[r²SCAN+rVV10] hydroxylated alpha-phase Al₂O₃ (0001) with 15.3 × 10¹⁴ bridging OH groups per cm², Mo atom (in C10H24MoN3; bonded to 3 N, and to O of the surface) of the adsorbed product of the step O-H* + Mo(NtBu)2(NMe2)2 → O-Mo(NtBu)2(NMe2)* + HNMe2, surface concentration Γ = 0.73 nm⁻² (remark: the product may have lower forms): minimum bond distance r_min(Mo–N) = 1.75 Å, d_max(Mo–N) = 1.99 Å, molybdenum–oxygen bond distance to the surface = 1.90 Å, vertical offset Δz from the highest non-H atom of the pre-adsorption surface = 2.0 Å
[r²SCAN+rVV10] dried amorphous SiO₂ substrate with exposed, strained silicon sites and 1.4 × 10¹⁴ free OH groups per cm², Mo atom (in C6H18MoN3; bonded to 3 N, and to 3 O of the surface) of reacted Mo(NMe2)4 (split into C6H18MoN3 (on O) and C2H6N (on Si)), surface concentration Γ = 0.69 nm⁻² (remark: one small patch, and a learned potential made the glass; the surface is metastable, as it has a lower form; other products may be lower): minimum bond distance r_min(Mo–N) = 1.93 Å, d_max(Mo–N) = 1.97 Å, shortest Mo–O bond length to the surface = 2.15 Å, longest Mo–O bond length to the surface = 2.52 Å, vertical offset Δz from the highest non-H atom of the pre-adsorption surface = 0.9 Å